AM05 predicts that ScP2S4I (P4/mmm) (at 6 GPa) has a density of states within about 0.2 eV of the Fermi energy of 0.265 states/eV per atom. MS2 gives A15 V3Pb (Pm-3n) a density of states within about 0.2 eV of the Fermi energy of 1.251 states/eV per atom.